Simulation summary

Ba2MoO6Tm in I4/mmm by r2SCAN+U => volume per atom 14.6 A^3/atom
Ca2GaNi9 in Cmmm by r²SCAN => volume per atom 13.6 A^3/atom